DFT results

Within r2SCAN+rVV10, lanthanum-doped Hf0.5Zr0.5O2, monoclinic P21/c polymorph, 6.25% cation-site substitution, 1.56% of O sites vacant as compensation (polar-phase (001) in-plane lattice, ε∥ = -3%, this phase in its lowest-energy epitaxial orientation, single quasirandom Hf15Zr15La2O63 supercell) (remark: not checked against measurements) is found to have a mean static dielectric constant at fixed strain of 18.2, an ε⊥ at constant strain (long axis ∥ film normal, twofold axis in the film plane) of 16.5, an average ion-clamped dielectric constant ε∞ of 4.78, a smallest principal static relative permittivity, strain-clamped of 16.0, an ε2^S (static, ε1^S ≤ ε2^S ≤ ε3^S, principal values) of 18.9 and a largest principal static εr at constant strain of 19.7.